## Hg<sub>2</sub>SiO<sub>4</sub> (Fddd), atomically thin sheet, 1L
PBE+D3(BJ) results
mean distance to the nearest neighbour: 1.736 Å
height between the outermost atoms: 2.081 Å
lattice constant a: 6.567 Å
lattice constant b: 10.80 Å

## (11-20)-oriented MgZnO<sub>2</sub> surface (R-3m), 6.0 Å thick layer
DFT-PBEsol results
mean distance to the nearest neighbour: 2.002 Å
distance between the film's outermost nuclei: 4.437 Å
shortest distance between two atoms: 1.990 Å

## WMoS<sub>2</sub>Te<sub>2</sub> (Cm), atomically thin sheet, N = 3 layers
r2SCAN+D3(BJ) results
mean distance to the nearest neighbour: 2.502 Å
height between the outermost atoms: 17.47 Å
mean spacing of the layers: 6.897 Å

## (010)-oriented MgGeP<sub>2</sub> surface (Pna2<sub>1</sub>), 16.3 Å thick layer
DFT-r2SCAN results
mean distance to the nearest neighbour: 2.350 Å
distance between the film's outermost nuclei: 14.95 Å
shortest distance between two atoms: 2.184 Å

## Sb<sub>2</sub>S<sub>3</sub> (R-3m), atomically thin sheet, N = 2 layers
PBE+D3(BJ) results
mean distance to the nearest neighbour: 2.704 Å
height between the outermost atoms: 15.58 Å
mean spacing of the layers: 9.089 Å

## YScN2 (P4/mmm), (110) surface, 16.5 Å film
DFT-PBE results
mean distance to the nearest neighbour: 2.294 Å
distance between the film's outermost nuclei: 14.30 Å
shortest distance between two atoms: 2.146 Å

## (11-20)-oriented HfTiN<sub>2</sub> surface (P-6m2), 9.1 Å thick layer
DFT-PBEsol results
mean distance to the nearest neighbour: 2.079 Å
distance between the film's outermost nuclei: 7.624 Å
shortest distance between two atoms: 1.954 Å

## (010)-oriented In<sub>2</sub>O<sub>3</sub> surface (Pbcn), 8.4 Å thick layer
DFT-PBE results
mean distance to the nearest neighbour: 2.130 Å
distance between the film's outermost nuclei: 7.853 Å
shortest distance between two atoms: 2.043 Å